DFT results

- UMgLi$_{2}$S$_{4}$ (P2/m, No. 10): r2SCAN meta-GGA effective density of valence states at 300 K 1.6e+20 per cm³, distance to the next valence band of its spin 0.45 eV, distance to the valence top of the other spin 1.76 eV
- TcBaF$_{6}$ (R$\bar{3}$, No. 148): r2SCAN meta-GGA effective density of valence states at 300 K 2.5e+21 per cm³, distance to the next valence band of its spin 0.00 eV, distance to the valence top of the other spin 2.53 eV
- EuCs$_{2}$F$_{6}$ (P$\bar{3}$m1, No. 164): r2SCAN meta-GGA effective density of valence states at 300 K 1.1e+21 per cm³, distance to the next valence band of its spin 0.31 eV, distance to the valence top of the other spin 0.61 eV
- Cs2RbCrOF5 (Fmm2): r2SCAN+U effective density of valence states at 300 K 4.6e+20 per cm³, distance to the next valence band of its spin 1.30 eV, distance to the valence top of the other spin 1.83 eV
- TiFrTe$_{2}$ (C2/c, No. 15): r2SCAN+rVV10 effective density of valence states at 300 K 4.9e+20 per cm³, distance to the next valence band of its spin 0.00 eV, distance to the valence top of the other spin 0.64 eV
- MnBiFrCl$_{6}$ (P312, No. 149): r2SCAN+U+rVV10 effective density of valence states at 300 K 6.2e+20 per cm³, distance to the next valence band of its spin 0.00 eV, distance to the valence top of the other spin 0.36 eV
- Mn$_{2}$LiNa$_{3}$O$_{6}$ (C2/m, No. 12): r2SCAN+U effective density of valence states at 300 K 5.8e+20 per cm³, distance to the next valence band of its spin 0.01 eV, distance to the valence top of the other spin 0.34 eV
- Mn$_{5}$FeP$_{6}$O$_{24}$ (P1, No. 1): r2SCAN+U effective density of valence states at 300 K 2.3e+20 per cm³, distance to the next valence band of its spin 0.19 eV, distance to the valence top of the other spin 0.27 eV
- CrMgCsCl$_{6}$ (P312, No. 149): r2SCAN+U+rVV10 effective density of valence states at 300 K 4e+20 per cm³, distance to the next valence band of its spin 0.07 eV, distance to the valence top of the other spin 0.36 eV
- SrFe4O8 (P-1): r2SCAN+U effective density of valence states at 300 K 1.3e+20 per cm³, distance to the next valence band of its spin 0.55 eV, distance to the valence top of the other spin 0.50 eV
- PuY$_{3}$Cs$_{3}$S$_{8}$ (R$\bar{3}$m, No. 166): r2SCAN+rVV10 effective density of valence states at 300 K 7.2e+19 per cm³, distance to the next valence band of its spin 0.00 eV, distance to the valence top of the other spin 0.45 eV
- PdAg$_{4}$F$_{7}$ (P1, No. 1): r2SCAN meta-GGA effective density of valence states at 300 K 5.2e+20 per cm³, distance to the next valence band of its spin 0.14 eV, distance to the valence top of the other spin 0.03 eV
- Mo$_{6}$Fe$_{4}$Zn$_{3}$O$_{24}$ (P$\bar{1}$, No. 2): r2SCAN+U effective density of valence states at 300 K 1.4e+20 per cm³, distance to the next valence band of its spin 0.07 eV, distance to the valence top of the other spin 1.74 eV
- TiCrCsF$_{6}$ (C2, No. 5): r2SCAN+U effective density of valence states at 300 K 8.1e+20 per cm³, distance to the next valence band of its spin 0.00 eV
- IrCoSr$_{3}$O$_{6}$ (C2/c, No. 15): r2SCAN+U effective density of valence states at 300 K 2.8e+20 per cm³, distance to the next valence band of its spin 0.00 eV, distance to the valence top of the other spin 0.01 eV
- CuC$_{4}$N$_{10}$H$_{10}$Cl$_{2}$ (P$\bar{1}$, No. 2): r2SCAN+rVV10 effective density of valence states at 300 K 2.2e+20 per cm³, distance to the next valence band of its spin 0.16 eV, distance to the valence top of the other spin 0.06 eV
- KGdFeO3 (Cmcm): r2SCAN+U effective density of valence states at 300 K 2.3e+20 per cm³, distance to the next valence band of its spin 0.09 eV, distance to the valence top of the other spin 0.33 eV
- K2TlWBr8 (P-1): r2SCAN+U+rVV10 effective density of valence states at 300 K 8.6e+19 per cm³, distance to the next valence band of its spin 0.88 eV, distance to the valence top of the other spin 0.46 eV
- CdMnTeO6 (P-31c): r2SCAN+U effective density of valence states at 300 K 2.4e+20 per cm³, distance to the next valence band of its spin 0.00 eV, distance to the valence top of the other spin 0.24 eV
- MoP$_{2}$O$_{8}$ (P2$_{1}$2$_{1}$2, No. 18): r2SCAN+rVV10 effective density of valence states at 300 K 2.3e+21 per cm³, distance to the next valence band 0.00 eV
- RbTlUBr6 (P-31c): r2SCAN+U effective density of valence states at 300 K 1.9e+20 per cm³, distance to the next valence band of its spin 0.00 eV, distance to the valence top of the other spin 0.67 eV
- VNa$_{3}$K$_{3}$Br$_{8}$ (R$\bar{3}$m, No. 166): r2SCAN+U+rVV10 effective density of valence states at 300 K 1.5e+21 per cm³, distance to the next valence band of its spin 0.00 eV, distance to the valence top of the other spin 1.62 eV
- UNaSb$_{2}$S$_{6}$ (R3, No. 146): r2SCAN+rVV10 effective density of valence states at 300 K 4e+20 per cm³, distance to the next valence band of its spin 0.07 eV, distance to the valence top of the other spin 0.03 eV
- Rb2UI4Cl2 (C2/m): r2SCAN+U effective density of valence states at 300 K 2.5e+19 per cm³, distance to the next valence band of its spin 0.27 eV, distance to the valence top of the other spin 0.42 eV